BaMgAuAg (space group R3m, rhombohedral), neutral V_Mg center, 32-atom cell, from the pure elements | r2SCAN+SOC (remark: doubtful: it includes the strain energy of another functional's geometry) | E_form 1.21 eV
Ag8Zn2Ga (space group C2/m, monoclinic) | r2SCAN | cell length a 14.27 Å | cell length b 4.153 Å | unit-cell edge length c 6.438 Å | ρ_calc 9.700 g/cm³ | average nearest-neighbor distance 2.743 Å | lattice parameter β (conventional cell) 107.4 °